Simulation summary

## RhCo (P-3m1), under uniaxial strain of +0.5% in the [11-20] direction
PBE results
calculated band gap: 0.0 eV

## CsRbBa<sub>2</sub>Cl<sub>6</sub> (P4/mmm), at the lattice parameters of CsRbPb<sub>2</sub>Cl<sub>6</sub>
PW91 results
calculated band gap: 4.6 eV

## ZrTiN<sub>2</sub> (P4/mmm), under uniaxial strain of -0.5% in the [001] direction
LDA results
calculated band gap: 0.0 eV

## WS3 (P4/ncc)
HSE06 results
calculated band gap: 1.5 eV

## Na<sub>3</sub>MnCPO<sub>7</sub> (P2<sub>1</sub>/m), under uniaxial strain of +1.6% in the [010] direction
PBEsol results
calculated band gap: 2.0 eV

## Mg2SSe (R3m)
optB86b-vdW+U results
calculated band gap: 2.7 eV

## YLaCl<sub>6</sub> (P-6), +3% biaxial strain parallel to (0001), zero out-of-plane strain
HSE03 results
calculated band gap: 5.2 eV

## Al<sub>2</sub>NP (P3m1), +1.5% biaxial strain parallel to (0001), zero out-of-plane strain
HSE06+D3(BJ) results
calculated band gap: 0.3 eV

## GeSiO4 (P-421m)
PBEsol results
calculated band gap: 3.0 eV

## CuMnV<sub>2</sub>Te<sub>7</sub> (C2)
r²SCAN+rVV10 results
calculated band gap: 0.0 eV

## Co<sub>3</sub>Sn<sub>2</sub> (R-3m), (0001) biaxial strain, ε = +1.5%
PBE results
calculated band gap: 0.0 eV

## Cu<sub>2</sub>BrI (Pmc2<sub>1</sub>)
HSEsol results
calculated band gap: 2.2 eV